Calculated properties

PBE predicts that CrTlCs2Se3 in C2/m has a largest atomic moment of 2.77 μB, a magnetisation of 0.00 T and a lead of parallel spins over the best other order of -46 meV per magnetic atom.
HSE06 gives HgBiOSF in P4/nmm a theoretical band gap of 0.00 eV.